{"formula": "Gd2Os", "sg": "I4/mmm, No. 139", "xc": "r²SCAN+rVV10", "bulk modulus [GPa]": 60}
{"formula": "Co3Ru4", "sg": "R-3m, No. 166", "xc": "r2SCAN", "bulk modulus [GPa]": 263}
{"formula": "Si2Te", "sg": "Pmmn", "xc": "r²SCAN+rVV10", "bulk modulus [GPa]": 37}
{"formula": "CaAg5Al7", "sg": "Imm2", "xc": "r2SCAN", "bulk modulus [GPa]": 92}
{"formula": "FeGeTa", "sg": "Pnma, No. 62", "xc": "PBEsol", "bulk modulus [GPa]": 227}
{"formula": "F9O6Sb7", "sg": "Aem2, No. 39", "xc": "r2SCAN", "bulk modulus [GPa]": 20}
{"formula": "RhCuAl2", "sg": "Fm-3m", "xc": "r2SCAN", "bulk modulus [GPa]": 174}
{"formula": "Ta5Ge", "sg": "Cmmm", "xc": "r2SCAN", "bulk modulus [GPa]": 201}
{"formula": "MoNb2O6", "sg": "P42/mnm, No. 136", "xc": "r²SCAN+rVV10", "bulk modulus [GPa]": 237}
{"formula": "RbSc3Te4", "sg": "P63/mmc, No. 194", "xc": "r2SCAN", "bulk modulus [GPa]": 44}
{"formula": "CeMgNi4", "sg": "F-43m, No. 216", "xc": "r2SCAN", "bulk modulus [GPa]": 138}
{"formula": "hollandite-type BaO12Ru6", "xc": "r2SCAN", "bulk modulus [GPa]": 151}
{"formula": "Hf2SbSc", "sg": "I-4, No. 82", "xc": "r²SCAN+rVV10", "bulk modulus [GPa]": 102}
{"formula": "AgAlCr4Te8", "sg": "F-43m, No. 216", "xc": "r2SCAN", "bulk modulus [GPa]": 56}
{"formula": "BiIn4Te3", "sg": "I4/mmm, No. 139", "xc": "r²SCAN+rVV10", "bulk modulus [GPa]": 50}
{"formula": "Na2Se3Zn2", "sg": "C2/c, No. 15", "xc": "r2SCAN", "bulk modulus [GPa]": 37}